DFT results

We ran DFT-HSE06 on Sc4P2SbAsO16 (space group Immm) (+2.4% uniaxial strain along [010], other dimensions held) and found that its absorption edge at α = 10 μm⁻¹ is 6.105 eV, its 589 nm reflectivity is 10.76 %, its index of refraction n for 589 nm light is 1.977, its Im(ñ) at 589 nm is 0.000, its index of refraction n for 193 nm light is 2.607 and its Im(ñ) at 193 nm is 0.313.
When high-pressure clinoenstatite (MgSiO3) (space group C2/c) (-1% biaxial strain in the (100) plane) is calculated with DFT-r2SCAN, the absorption edge at α = 10 μm⁻¹ is 7.344 eV, the 589 nm reflectivity is 6.181 %, the index of refraction n for 589 nm light is 1.662, the Im(ñ) at 589 nm is 0.000, the index of refraction n for 193 nm light is 1.883 and the Im(ñ) at 193 nm is 0.032. Measurements on unstrained MgSiO3 (clinoenstatite) find a refractive index of 1.66 (at 589 nm, single listed index).
We ran DFT-HSE06 on cubic perovskite KNbO3 (+1% uniaxial strain along [001]) and found that its absorption edge at α = 10 μm⁻¹ is 3.700 eV, its 589 nm reflectivity is 15.16 %, its index of refraction n for 589 nm light is 2.275, its Im(ñ) at 589 nm is 0.000 and its index of refraction n for 193 nm light is 2.140. In the lab, unstrained KNbO3 (Amm2) shows a refractive index of 2.3.
When Ag2HfWO6 (space group R3) is calculated with DFT-PBEsol (remark: doubtful: two programs disagree under PBEsol), the absorption edge at α = 10 μm⁻¹ is 2.358 eV, the 589 nm reflectivity is 26.66 %, the index of refraction n for 589 nm light is 3.134 and the Im(ñ) at 193 nm is 1.086.
When Sn2MgO3 (space group Pmn21) is calculated with r2SCANh, the absorption edge at α = 10 μm⁻¹ is 2.489 eV, the 589 nm reflectivity is 20.07 %, the index of refraction n for 589 nm light is 2.623, the Im(ñ) at 589 nm is 0.002, the index of refraction n for 193 nm light is 1.645 and the Im(ñ) at 193 nm is 0.895.
We ran B3PW91 on Li2BaSiO4 (space group I-42m) (+1% biaxial strain in the (100) plane) and found that its absorption edge at α = 10 μm⁻¹ is 7.862 eV, its 589 nm reflectivity is 6.558 %, its index of refraction n for 589 nm light is 1.688, its Im(ñ) at 589 nm is 0.000, its index of refraction n for 193 nm light is 1.901 and its Im(ñ) at 193 nm is 0.000.
We ran DFT-r2SCAN on Al2PbZrO6 (space group R3) and found that its absorption edge at α = 10 μm⁻¹ is 3.971 eV, its 589 nm reflectivity is 14.97 %, its index of refraction n for 589 nm light is 2.262, its Im(ñ) at 589 nm is 0.000, its index of refraction n for 193 nm light is 2.644 and its Im(ñ) at 193 nm is 0.981.
When SiBr4 (space group C2/c) is calculated with DD-r2SCANH, the absorption edge at α = 10 μm⁻¹ is 7.702 eV, the 589 nm reflectivity is 6.585 %, the index of refraction n for 589 nm light is 1.690, the Im(ñ) at 589 nm is 0.000, the index of refraction n for 193 nm light is 1.920 and the Im(ñ) at 193 nm is 0.000.
When Al4As3Sb (space group I-42m) is calculated with DFT-HSE06, the absorption edge at α = 10 μm⁻¹ is 3.157 eV, the 589 nm reflectivity is 27.10 %, the index of refraction n for 589 nm light is 3.170, the Im(ñ) at 589 nm is 0.068, the index of refraction n for 193 nm light is 1.553 and the Im(ñ) at 193 nm is 2.818.
When CaLa2HfO6 (space group R-3) is calculated with DD-r2SCANH, the absorption edge at α = 10 μm⁻¹ is 7.296 eV, the 589 nm reflectivity is 10.13 %, the index of refraction n for 589 nm light is 1.934, the Im(ñ) at 589 nm is 0.000, the index of refraction n for 193 nm light is 2.321 and the Im(ñ) at 193 nm is 0.000.
We ran DFT-r2SCAN on Be4ZnTe5 (space group I-4m2) and found that its absorption edge at α = 10 μm⁻¹ is 3.649 eV, its 589 nm reflectivity is 23.46 %, its index of refraction n for 589 nm light is 2.878, its Im(ñ) at 589 nm is 0.000, its index of refraction n for 193 nm light is 1.710 and its Im(ñ) at 193 nm is 3.001.
We ran DFT-PBEsol on K2NaYCl6 (space group R-3) (-3% biaxial strain in the (0001) plane) and found that its absorption edge at α = 10 μm⁻¹ is 5.444 eV, its 589 nm reflectivity is 7.912 %, its index of refraction n for 589 nm light is 1.783, its Im(ñ) at 589 nm is 0.000, its index of refraction n for 193 nm light is 1.540 and its Im(ñ) at 193 nm is 0.502.
When La2PbI2 (space group R-3m) (+0.5% biaxial strain in the (001) plane) is calculated with M05-2X, the absorption edge at α = 10 μm⁻¹ is 3.052 eV, the 589 nm reflectivity is 22.24 %, the index of refraction n for 589 nm light is 2.785, the Im(ñ) at 589 nm is 0.000, the index of refraction n for 193 nm light is 2.563 and the Im(ñ) at 193 nm is 1.524.
We ran DFT-r2SCAN on RbAgC2 (space group P4_2/mmc) (on the lattice of CsAgC2) and found that its absorption edge at α = 10 μm⁻¹ is 3.252 eV, its 589 nm reflectivity is 9.973 %, its index of refraction n for 589 nm light is 1.923, its Im(ñ) at 589 nm is 0.000, its index of refraction n for 193 nm light is 1.550 and its Im(ñ) at 193 nm is 0.526.
We ran M08-SO on KFeO6I (space group P312) (at 5 GPa) and found that its absorption edge at α = 10 μm⁻¹ is 6.346 eV, its 589 nm reflectivity is 7.741 %, its index of refraction n for 589 nm light is 1.771, its Im(ñ) at 589 nm is 0.000, its index of refraction n for 193 nm light is 2.228 and its Im(ñ) at 193 nm is 0.267.
When MgCdTe2 (space group Amm2) (+1% uniaxial strain along [010]) is calculated with DFT-HSE06, the absorption edge at α = 10 μm⁻¹ is 3.233 eV, the 589 nm reflectivity is 20.08 %, the index of refraction n for 589 nm light is 2.624, the Im(ñ) at 589 nm is 0.003, the index of refraction n for 193 nm light is 2.333 and the Im(ñ) at 193 nm is 2.200.
We ran MS0 on chalcopyrite-type CuPN2 (+2.4% biaxial strain in the (001) plane) and found that its absorption edge at α = 10 μm⁻¹ is 3.379 eV, its 589 nm reflectivity is 19.44 %, its index of refraction n for 589 nm light is 2.577, its Im(ñ) at 589 nm is 0.000, its index of refraction n for 193 nm light is 2.176 and its Im(ñ) at 193 nm is 0.835.
We ran DFT-PBEsol on ZnGeF6 (space group P-31c) and found that its absorption edge at α = 10 μm⁻¹ is 5.564 eV, its 589 nm reflectivity is 4.787 %, its index of refraction n for 589 nm light is 1.560, its Im(ñ) at 589 nm is 0.000, its index of refraction n for 193 nm light is 1.800 and its Im(ñ) at 193 nm is 0.329.
We ran GW (G0W0@r2SCAN) on HfZrMo4O16 (space group C2) (+1% biaxial strain in the (001) plane) and found that its absorption edge at α = 10 μm⁻¹ is 4.970 eV, its 589 nm reflectivity is 14.07 %, its index of refraction n for 589 nm light is 2.201, its Im(ñ) at 589 nm is 0.000, its index of refraction n for 193 nm light is 2.689 and its Im(ñ) at 193 nm is 1.497.
We ran DD-RSH-CAM on HfZr3O8 (space group I-42m) (-0.75% biaxial strain in the (100) plane) and found that its absorption edge at α = 10 μm⁻¹ is 7.005 eV, its 589 nm reflectivity is 12.37 %, its index of refraction n for 589 nm light is 2.085, its Im(ñ) at 589 nm is 0.000, its index of refraction n for 193 nm light is 2.527 and its Im(ñ) at 193 nm is 0.000.
We ran DFT-PBEsol on Li2CdSiS2Se2 (space group Pm) and found that its absorption edge at α = 10 μm⁻¹ is 3.078 eV, its 589 nm reflectivity is 20.93 %, its index of refraction n for 589 nm light is 2.686, its Im(ñ) at 589 nm is 0.019, its index of refraction n for 193 nm light is 2.479 and its Im(ñ) at 193 nm is 1.497.
When Pb2ZrSnO6 (space group P4/mmm) is calculated with DD-PBE0, the absorption edge at α = 10 μm⁻¹ is 4.423 eV, the 589 nm reflectivity is 17.12 %, the index of refraction n for 589 nm light is 2.411, the Im(ñ) at 589 nm is 0.000, the index of refraction n for 193 nm light is 2.611 and the Im(ñ) at 193 nm is 1.255.
When Cs3ScF6 (space group Fm-3m) (on the lattice of Rb3ScF6) is calculated with DFT-r2SCAN, the absorption edge at α = 10 μm⁻¹ is 8.466 eV, the 589 nm reflectivity is 5.020 %, the index of refraction n for 589 nm light is 1.577, the Im(ñ) at 589 nm is 0.000, the index of refraction n for 193 nm light is 1.739 and the Im(ñ) at 193 nm is 0.000.
We ran M06-SX on HfO2 (space group Pa-3) and found that its absorption edge at α = 10 μm⁻¹ is 7.091 eV, its 589 nm reflectivity is 12.06 %, its index of refraction n for 589 nm light is 2.064, its Im(ñ) at 589 nm is 0.000, its index of refraction n for 193 nm light is 2.601 and its Im(ñ) at 193 nm is 0.000. As measured, HfO2 (phase not stated) has a refractive index of 2.122 (at 589 nm).
When Zr2N2Te (space group Immm) (+2% biaxial strain in the (001) plane) is calculated with AM05, the absorption edge at α = 10 μm⁻¹ is 2.208 eV, the 589 nm reflectivity is 37.67 %, the index of refraction n for 589 nm light is 4.141, the Im(ñ) at 589 nm is 0.379, the index of refraction n for 193 nm light is 2.027 and the Im(ñ) at 193 nm is 1.733.
When Mg2Ti2Ir2InAl (space group P-4m2) (+0.5% biaxial strain in the (001) plane) is calculated with LAK, the absorption edge at α = 10 μm⁻¹ is 1.602 eV, the 589 nm reflectivity is 56.97 %, the index of refraction n for 589 nm light is 5.825, the Im(ñ) at 589 nm is 2.751, the index of refraction n for 193 nm light is 1.448 and the Im(ñ) at 193 nm is 2.390.
When Cs3SF (space group Pm-3m) is calculated with evGW@r2SCAN (remark: doubtful: the result may have an error that comes from the set-up or the analysis), the absorption edge at α = 10 μm⁻¹ is 4.943 eV, the 589 nm reflectivity is 7.915 %, the index of refraction n for 589 nm light is 1.783, the index of refraction n for 193 nm light is 1.835 and the Im(ñ) at 193 nm is 1.376.
When BaVSbO6 (space group P312) is calculated with DFT-HSE06, the absorption edge at α = 10 μm⁻¹ is 3.814 eV, the 589 nm reflectivity is 13.26 %, the index of refraction n for 589 nm light is 2.146, the Im(ñ) at 589 nm is 0.000, the index of refraction n for 193 nm light is 2.340 and the Im(ñ) at 193 nm is 0.427.
When SrCa4MgO6 (space group C2/m) is calculated with DSH, the absorption edge at α = 10 μm⁻¹ is 7.515 eV, the 589 nm reflectivity is 7.219 %, the index of refraction n for 589 nm light is 1.735, the Im(ñ) at 589 nm is 0.000, the index of refraction n for 193 nm light is 1.964 and the Im(ñ) at 193 nm is 0.000.
When BeHg2Te3 (space group Cmc2_1) is calculated with TASK, the absorption edge at α = 10 μm⁻¹ is 2.205 eV, the 589 nm reflectivity is 32.48 %, the index of refraction n for 589 nm light is 3.612, the Im(ñ) at 589 nm is 0.356, the index of refraction n for 193 nm light is 2.496 and the Im(ñ) at 193 nm is 1.829.
We ran DFT-PBEsol on Pb3Be3S2Se4 (space group Cm) (+1.5% uniaxial strain along [010]) and found that its absorption edge at α = 10 μm⁻¹ is 1.832 eV, its 589 nm reflectivity is 33.30 %, its index of refraction n for 589 nm light is 3.600, its Im(ñ) at 589 nm is 0.657, its index of refraction n for 193 nm light is 1.621 and its Im(ñ) at 193 nm is 2.079.
We ran DFT-PBEsol on Ag2Bi2ZrO4Se2 (space group I4/mmm) (+0.75% biaxial strain in the (001) plane) and found that its absorption edge at α = 10 μm⁻¹ is 1.535 eV, its 589 nm reflectivity is 36.61 %, its index of refraction n for 589 nm light is 3.883, its index of refraction n for 193 nm light is 1.850 and its Im(ñ) at 193 nm is 1.919.